{"formula": "YAg3In2", "sg": "P-3m1, #164", "xc": "r²SCAN", "net magnetic moment μ [μ_B/atom]": 0.00}
{"formula": "TaC", "sg": "P63/mmc, #194", "xc": "PBEsol", "net magnetic moment μ [μ_B/atom]": 0.00}